Computed values

Task: estimate the DFT (PBEsol) result for Y₃Pt₂Si₃ (space group Cmcm, No. 63).
Answer: lowest optical phonon frequency at Γ (imaginary shown as negative) 51.59 cm^-1